Ni₂SrGe₂(100) (space group I4/mmm), film thickness 8.4 Å by PBE => electronic DOS in a window of about ±0.2 eV centered on the Fermi energy 0.580 states/eV per atom
TiSi2, (001) film, about 11 Å thick, with Hf for the outermost Ti by PBEsol => calculated E_gap 0.00 eV
Sb₂SeTe₂, neutral tellurium-on-selenium antisite defect (Te_{Se}) in a sheet, pure-element reservoirs, 35-atom supercell by PBEsol => formation energy 0.21 eV
AuCuSb2 (space group P-3m1), (10-10) surface, 7.5 Å film by PET-MAD-S 1.6 (machine-learned potential) => surface energy γ 0.34 J m⁻²